gas-phase reaction MoO(NEt2)4 → MoO(NEt2)3 + NEt2 by ωB97M(2)//PBE0-D3(BJ) (remark: not checked against measurements) -> bond-breaking enthalpy at 298 K 172.4 kJ/mol
the gas-phase reaction TeMe(OH) → TeMe + OH by PBE0-D3(BJ) (remark: not checked against measurements; spin-orbit coupling is treated only roughly) -> bond-breaking enthalpy at 298 K 252.6 kJ/mol, reaction entropy ΔS_r (298 K, 1 bar) 131 J/(mol K)